Computed values

Crystal, Symmetry, System, Method, Remark, Result
Ca2Bi2O7, #74, "Zr_Bi (site 1 of 2), 1/8 substitution", r2SCAN, -, unit-cell edge length a 7.637 Å; lattice parameter b 10.65 Å; c-axis length 7.627 Å; avg. dopant–NN distance (6 neighbors) 2.096 Å; ΔV_atom/V_atom -0.214 %
CaHf3N4, #194, -, SevenNet-l3i5 (machine-learned potential), -, formation energy per atom -1.7 eV/atom
CoPd3Ni4, I4/mmm, -, SevenNet-l3i5 (machine-learned potential), -, V/N 13 Å^3/atom
Cr (111), #223, t_film = 5.5 Å, HSE06, -, density of states N(E) averaged over approximately E_F ± 0.2 eV 0.519 states/eV per atom
Sr2In2Al (001), #12, t_film = 10.5 Å, r2SCAN+rVV10, -, work function 3.0 eV
Fe3Si, Fm-3m, "In substituting for Si, 12.5% In", PBEsol, -, density of states N(E) averaged over approximately E_F ± 0.4 eV 0.924 states/eV per atom; spin polarization ratio near the Fermi energy 9.42 %; total spin magnetic moment of the cell 39.87 μB; maximum spin magnetic moment on a single atom 2.547 μB
NbRh, #10, "Co_Rh (site 2 of 2), 1/12 substitution", OFR2, -, density of states N(E) averaged over approximately E_F ± 0.4 eV 0.960 states/eV per atom
MgRh3In2, #65, -, LDA, -, density of states N(E) averaged over approximately E_F ± 0.4 eV 0.285 states/eV per atom
NbW2S3Te3, #8, "atomically thin sheet, 2-layer", r2SCAN+rVV10, doubtful, work function 5.1 eV
WMo2Si6 (010), #69, t_film = 7.8 Å, SG4, -, density of states N(E) averaged over approximately E_F ± 0.2 eV 0.589 states/eV per atom
beta-B3Si, -, "Br_B (site 4 of 4), 1/48 substitution", PBEsol, -, energy of substitution 6.4 eV
CaFeNiAs2, -, "(100) thin film, about 8 Å thick, with bismuth in place of the outermost arsenic", PBEsol, -, magnetic moment per atom 0.4 μ_B/atom
GaAlNP, #26, -, MACE-MPA-0 (machine-learned potential), -, V/N 15 Å^3/atom
MgCdZnSe3 (11-20), #156, t_film = 10.4 Å, HSE06, -, surface energy γ 0.4 J/m2
MnFe3, #139, -, PET-OMat-S (machine-learned potential), -, lowest optical-branch frequency at the BZ center (negative for an imaginary mode) 187.5 cm-1
Y3Pd8Cu, Cm, "neutral C interstitial, 36-atom cell, from the pure elements", PBEsol, -, formation energy E_f 1.2 eV
CaCoS2O8, C2/m, "neutral O vacancy (site 1 of 3), 36-atom cell", PBEsol, -, theoretical E_LUMO − E_HOMO 0.182 eV
ZrCr6P4, P-6m2, "neutral C interstitial, 33-atom cell", r2SCAN, -, density of states N(E) averaged over approximately E_F ± 0.4 eV 0.628 states/eV per atom; spin polarization ratio near the Fermi energy 8.86 %; total spin magnetic moment of the cell 20.16 μB; maximum spin magnetic moment on a single atom 2.124 μB
Mg4Pt3, #166, -, r2SCAN+SOC, -, density of states N(E) averaged over approximately E_F ± 0.2 eV 0.306 states/eV per atom
La6IrCoPt2, #146, "neutral La_Pt (next to 1 Ir and 6 La), periodic cell with 30 atoms", SG4, -, density of states N(E) averaged over approximately E_F ± 0.4 eV 0.932 states/eV per atom
ordered Hf0.2Ti0.8SeTe, #156, "neutral V_Se (site 1 of 5), relative to the pure elements, supercell of 45 atoms", r2SCAN+D3(BJ), -, formation energy E_f 3.0 eV
Ba2LaRuO6, #148, "Y_La, 1/4 substitution", PBEsol, not the ground state, energy of substitution -0.7 eV
La2CoRh3Pt6, #12, -, PBEsol, not the ground state, bulk modulus K 192 GPa
CsLiMnTe2, #119, "neutral Mn_i, relative to the pure elements, supercell of 45 atoms", r2SCAN+rVV10, not the ground state; doubtful: it includes the strain energy of another functional's geometry, formation energy E_f 2.1 eV
B2 ScCo, -, -, r2SCAN, -, magnetic moment per atom 0.1 μ_B/atom
InAlSe3, #160, -, HSE06+D3(BJ), -, theoretical VBM–CBM gap 1.6 eV
perovskite CaCrO3, -, -, MACE-MPA-0 (machine-learned potential), not the ground state, V/N 11 Å^3/atom
PrMnSi, #129, -, PBEsol+DMFT, -, long-time d-shell moment in the paramagnet (maximum over sites) 1.804 μB; max. instantaneous d moment 2.559 μB; quasiparticle mass renormalization 3.186
Zr3SSe3Te2, #8, -, r2SCAN+D3(BJ), -, average distance between Zr and its 6 nearest neighbours 2.740 Å
CsAlSe2 (001), #15, t_film = 11.1 Å, LDA, -, ionization potential 5.3 eV
Ti3Se2, #139, "atomically thin sheet, 1-layer slab", LDA, doubtful: it includes the strain energy of another functional's geometry, formation energy per atom -0.9 eV/atom
CoNi3Cu2 (110), #99, t_film = 5.2 Å, HSE06, -, theoretical VBM–CBM gap 0.0 eV